Q: What does PBEsol give for SnSiGe2 (P-4m2)?
A: The formation energy is 0.1 eV per atom.

Task: estimate the PW91 result for hafnium titanium silicide (HfTiSi4) (Amm2, No. 38) (-3% biaxial strain in the (001) plane).
Answer: volume 15 Å³ per atom